Task: estimate the r2SCAN meta-GGA result for LaMg$_{10}$Ag$_{2}$ [Fmmm, No. 69].
Answer: interband ε2 (3 eV) 9.2 and interband ε2 (5 eV) 1.9

Q: What does r2SCAN meta-GGA give for Zr$_{2}$Fe$_{3}$Sn [P6$_{3}$/mmc, No. 194]?
A: The interband ε2 (0.5 eV) is 47, the interband ε2 (0.75 eV) is 46, the interband ε2 (1 eV) is 40, the interband ε2 (1.25 eV) is 39, the interband ε2 (1.5 eV) is 34 and the interband ε2 (2 eV) is 21.

Q: What does r2SCAN meta-GGA give for Ta$_{2}$Rh$_{2}$Pt [C2/m, No. 12]?
A: The interband ε2 (0.5 eV) is 90, the interband ε2 (0.75 eV) is 68, the interband ε2 (1 eV) is 49, the interband ε2 (1.25 eV) is 34, the interband ε2 (1.5 eV) is 33 and the interband ε2 (2 eV) is 28.

Q: What does r2SCAN meta-GGA give for SrScB$_{12}$ [P4/mmm, No. 123]?
A: The interband ε2 (3 eV) is 6.5 and the interband ε2 (5 eV) is 8.4.

Task: estimate the r2SCAN+U+rVV10 result for KCrBrCl$_{2}$ [P4/mmm, No. 123].
Answer: interband ε2 (3 eV) 0.06 and interband ε2 (5 eV) 0.32

Task: estimate the r2SCAN meta-GGA result for Ti$_{5}$ZnIn$_{4}$ [P4/mmm, No. 123].
Answer: interband ε2 (3 eV) 11 and interband ε2 (5 eV) 17

Q: What does r2SCAN meta-GGA give for BaPd3Cu2 [P6/mmm]?
A: The interband ε2 (0.5 eV) is 12, the interband ε2 (0.75 eV) is 7.7, the interband ε2 (1 eV) is 18, the interband ε2 (1.25 eV) is 26, the interband ε2 (1.5 eV) is 26 and the interband ε2 (2 eV) is 21.

Q: What does r2SCAN meta-GGA give for CaLa$_{6}$Mg$_{5}$ [Cmmm, No. 65]?
A: The interband ε2 (3 eV) is 8.4 and the interband ε2 (5 eV) is 4.6.

Task: estimate the r2SCAN+rVV10 result for Sn$_{6}$As$_{5}$ [C2/m, No. 12].
Answer: interband ε2 (0.5 eV) 86, interband ε2 (0.75 eV) 62, interband ε2 (1 eV) 57, interband ε2 (1.25 eV) 51, interband ε2 (1.5 eV) 42 and interband ε2 (2 eV) 34

Q: What does r2SCAN meta-GGA give for SrY$_{2}$Ir$_{2}$ [I4/mmm, No. 139]?
A: The interband ε2 (0.5 eV) is 42, the interband ε2 (0.75 eV) is 38, the interband ε2 (1 eV) is 19, the interband ε2 (1.25 eV) is 13, the interband ε2 (1.5 eV) is 14 and the interband ε2 (2 eV) is 17.

Task: estimate the r2SCAN meta-GGA result for CaMg6In4 [P-6m2].
Answer: interband ε2 (3 eV) 9.1 and interband ε2 (5 eV) 2.0

Task: estimate the r2SCAN meta-GGA result for CaNiGa$_{3}$ [Cmcm, No. 63].
Answer: interband ε2 (0.5 eV) 52, interband ε2 (0.75 eV) 54, interband ε2 (1 eV) 35, interband ε2 (1.25 eV) 32, interband ε2 (1.5 eV) 27 and interband ε2 (2 eV) 19